DFT results

| formula | symmetry | theory | remark | result |
|---|---|---|---|---|
| K3TeF7 | Cm | HSE06 | - | calculated direct band gap 5.90 eV; calculated band gap including spin-orbit coupling 5.55 eV; calculated lowest direct bandgap including spin-orbit interaction 5.70 eV |
| C6H6F4N2O3 | P2_1, monoclinic | r²SCAN+rVV10 | - | electron occupation of the 2p subshell per nitrogen atom 3.6; barycentre of the filled part of the N 2p band referenced to the valence band edge Ev -6.11 eV; electron occupation of the 2p subshell per fluorine atom 5.3; barycentre of the filled part of the F 2p band referenced to the valence band edge Ev -5.91 eV |
| potassium sodium gallium bromide (K3Na2GaBr6) | C2/m, monoclinic | r²SCAN+rVV10 shifted to the HSE06 gap | - | static refractive index n(0) 1.76; ion-clamped dielectric constant 3.11; n(589 nm) 1.81; long-wavelength refractive-index anisotropy 0.016; Δn(589 nm) 0.018; reciprocal dispersive power 24 |
| rubidium copper mercury fluoride (Rb2CuHgF6) | I4/mmm, tetragonal | r2SCAN | - | CBM effective mass 1.70 m₀ |
| CsFe3Se2O6F6 | P-3m1, trigonal | r²SCAN+U | - | in-plane (ab) electron effective mass 42 m₀ |
| thallium neodymium promethium selenide (Tl2NdPmSe4) | P2/m, monoclinic | r²SCAN+rVV10 | 4f levels left out | convex hull distance ΔE_hull 0.0 meV per atom; ρ 6.98 g/cm³; heat of formation with spin-orbit effects included -1.555 eV per atom |
| Cs2YPu3O12 | C2/m | r2SCAN | - | dNN(Pu–O) 1.89 Å; dNN(Y–O) 2.22 Å; dNN(Cs–O) 3.36 Å |
| Pd5InSn intermetallic | P4/mmm, tetragonal | r2SCAN | - | electron occupation of the 4d subshell per palladium atom 9.4; palladium 4d band centre (filled states only, Fermi level at zero) -2.55 eV; electron occupation of the 5s subshell per indium atom 1.1; indium 5s band centre (filled states only, Fermi level at zero) -5.88 eV; electron occupation of the 5p subshell per indium atom 1.9; indium 5p band centre (filled states only, Fermi level at zero) -3.52 eV |
| MnLiH4P4O14 | P-1, triclinic | r²SCAN+U+rVV10 | - | n-type DOS effective mass 17 m₀; Nc at 300 K 1.8e+21 per cm³; CB1–CB2 separation within the CBM spin channel 1.92 eV; hole DOS mass mdh 20 m₀; NV (300 K) 2.2e+21 per cm³; VB1–VB2 splitting in the spin channel of the VBM 0.45 eV |
| ZrHg3S2F6 | P-3m1, trigonal | r2SCAN | - | avg. Bader vol. (Hg) 23.0 Å^3; avg. Bader vol. (Zr) 9.9 Å^3; avg. Bader vol. (S) 26.9 Å^3; avg. Bader vol. (F) 15.9 Å^3 |
| lanthanum iridium copper germanide (La3Ir2Cu2Ge4) | Immm, orthorhombic | r2SCAN | - | worst-axis resistivity scaling figure of merit ρ0 × λ 20.2 ×10⁻¹⁶ Ω m² |
| scandium zinc carbide (Sc3ZnC2) | P6_3/mmc, hexagonal | r2SCAN | - | electron occupation of the 3d subshell per scandium atom 1.8; electron occupation of the 3d subshell per zinc atom 10; zinc 3d band centre (filled states only, Fermi level at zero) -7.40 eV; electron occupation of the 2p subshell per carbon atom 3.5; carbon 2p band centre (filled states only, Fermi level at zero) -1.65 eV |